First-principles data

Compound & Space group & Functional & Result \\
\hline
rhombohedral Y4Ag3Ga & R-3m & r²SCAN & absorptive part of the interband relative permittivity at 0.5 eV 52; absorptive part of the interband relative permittivity at 0.75 eV 29; absorptive part of the interband relative permittivity at 1 eV 18; absorptive part of the interband relative permittivity at 1.25 eV 14; absorptive part of the interband relative permittivity at 1.5 eV 13; absorptive part of the interband relative permittivity at 2 eV 11 \\
trigonal La3Cu2Ag & P-3m1 & r²SCAN & absorptive part of the interband relative permittivity at 3 eV 8.2; absorptive part of the interband relative permittivity at 5 eV 6.2 \\
orthorhombic CaPtGa2 & Cmcm & r²SCAN & R(450 nm) 51 %; R(550 nm) 51 %; R(633 nm) 55 %; R(650 nm) 55 % \\
tetragonal AgGa5Te8 & P-42m & r²SCAN+rVV10 & formation energy -0.35 eV per atom \\